Calculated properties

formula; space group; functional; bulk modulus [GPa]
MoTi3; Immm, no. 71; r2SCAN; 135